Simulation summary

a (100)-oriented Mo₂CoNi surface (I4/mmm, No. 139) (5.5 Å thick film) was studied in PBEsol, where its E_surf equals 3.12 J/m^2.
Within rev-vdW-DF2, CoPt4Ni3Si8 (Pm) is found to have a N(E) within ~0.4 eV of E_F of 0.264 states/eV per atom.
Within r²SCAN, a (010)-oriented Fe₅Ir surface (Cmmm, No. 65) (13.0 Å thick film) is found to have an average nearest-neighbor distance ⟨d_NN⟩ of 2.488 Å, a distance between the top and bottom atomic planes of the slab of 11.63 Å and a minimum distance between any two atoms of 2.476 Å.
Within BLYP+D3, Ga6Al2N3As5 (P1) is found to have a calculated gap between the highest occupied and lowest unoccupied levels of 0.000 eV.
The (100) surface of Fe4Pt4Ni (I4/mmm) (8.1 Å film) was studied in PBEsol+DMFT, where its largest lasting magnetic moment of any d shell in the paramagnetic regime equals 2.743 μB and its maximum instantaneous local moment of a d shell equals 2.925 μB.
The point defect Bi_Hf in CaLa₂HfO₆ (R3, No. 146) (site fraction 1/4) was studied in HSE06, where its calculated largest E_g near the Fermi energy equals 2.894 eV, its calculated gap between the highest occupied and lowest unoccupied levels equals 1.103 eV, its net spin magnetisation per cell equals 1 μB and its largest local magnetic moment (spin contribution) equals 0.168 μB.
Within HISS+SOC, a (100)-oriented SrZnBiSb surface (I4/mmm, No. 139) (4.5 Å thick film) is found to have a calculated E_g^dir of 0.700 eV.
CsScCdCl₆ (P312, No. 149) was studied in optB88-vdW, where its calculated largest E_g near the Fermi energy equals 3.580 eV and its calculated gap between the highest occupied and lowest unoccupied levels equals 3.580 eV.